Within RPBE+D3, a two-dimensional crystal of InSbSeTe2 (with the lattice vectors of BiSbSeTe2) (remark: doubtful) is found to have a valence band maximum below the vacuum level of 4.93 eV.
Within PBEsol, a two-dimensional crystal of WMoO6 (biaxially strained in plane by -0.75%) (remark: doubtful) is found to have a valence band maximum below the vacuum level of 8.19 eV.
A two-dimensional crystal of ZrS2 (uniaxial strain ε_xx = +0.75%, x ∥ shortest lattice vector) was studied in WC, where its valence band maximum below the vacuum level equals 6.30 eV.
Within PBE+D3(BJ), a two-dimensional crystal of BiSb3Te6 (biaxially strained in plane by +0.5%) is found to have a valence band maximum below the vacuum level of 5.13 eV.
A two-dimensional crystal of InSb3Se3Te3 was studied in r2SCAN (remark: doubtful), where its valence band maximum below the vacuum level equals 5.43 eV.
Within rSCAN, a two-dimensional crystal of GeSb2Te4 (biaxially strained in plane by -2%) (remark: doubtful) is found to have a valence band maximum below the vacuum level of 4.55 eV.
A two-dimensional crystal of GaSe (uniaxial ΔL/L_0 = -1.5% along the in-plane direction orthogonal to a shortest lattice vector) was studied in PBE+D3, where its valence band maximum below the vacuum level equals 5.83 eV.
A sheet of Mo2SeS3 was studied in PBEsol (remark: doubtful), where its valence band maximum below the vacuum level equals 5.57 eV.
A two-dimensional crystal of Hf2TiS6 (biaxially strained in plane by +1%) was studied in PBEsol, where its valence band maximum below the vacuum level equals 6.19 eV.
Within HSE06, a two-dimensional crystal of BiAs5Se2Te7 (with the lattice vectors of BiSb5Se2Te7) is found to have a valence band maximum below the vacuum level of 5.65 eV.
Within PBE, a sheet of YLuCl6 (+3% biaxial strain in its plane) is found to have a valence band maximum below the vacuum level of 8.35 eV.
A two-dimensional crystal of SnSSe (biaxially strained in plane by +1%) was studied in PBE, where its valence band maximum below the vacuum level equals 6.08 eV.
A two-dimensional crystal of BiSb3Se6 was studied in PBE+D3 (remark: doubtful), where its valence band maximum below the vacuum level equals 5.19 eV.
Within WC, a two-dimensional crystal of Sn2NBr (uniaxial ΔL/L_0 = -0.8% along the in-plane direction orthogonal to a shortest lattice vector) is found to have a valence band maximum below the vacuum level of 5.57 eV.
Within PW91, a two-dimensional crystal of CoCl2 (uniaxial strain ε_xx = +1.5%, x ∥ shortest lattice vector) is found to have a valence band maximum below the vacuum level of 6.30 eV.
A sheet of WO2 was studied in HSE06@PBE, where its valence band maximum below the vacuum level equals 6.71 eV.
A two-dimensional crystal of Tl4O3 (biaxially strained in plane by -2%) was studied in HSE06@PBE, where its valence band maximum below the vacuum level equals 4.84 eV.
A two-dimensional crystal of Pb2Sn2I7Br (biaxially strained in plane by +1%) was studied in PBEsol (remark: doubtful), where its valence band maximum below the vacuum level equals 6.06 eV.
Within r2SCAN+SOC, a sheet of WS2 is found to have a valence band maximum below the vacuum level of 5.71 eV.
A two-dimensional crystal of BiSbTe3 (biaxially strained in plane by +3.2%) was studied in r2SCAN+rVV10, where its valence band maximum below the vacuum level equals 5.42 eV.
A two-dimensional crystal of WSSe (biaxially strained in plane by +1%) was studied in HSE06 (remark: doubtful), where its valence band maximum below the vacuum level equals 6.21 eV.
Within LDA, a two-dimensional crystal of ZrTiSeS3O2 (biaxially strained in plane by +4%) (remark: doubtful) is found to have a valence band maximum below the vacuum level of 5.84 eV.
A two-dimensional crystal of BO2N (uniaxial ΔL/L_0 = +0.5% along the in-plane direction orthogonal to a shortest lattice vector) was studied in PBEsol (remark: doubtful), where its valence band maximum below the vacuum level equals 7.51 eV.
A two-dimensional crystal of GeSSe was studied in LAK (remark: doubtful), where its valence band maximum below the vacuum level equals 6.56 eV.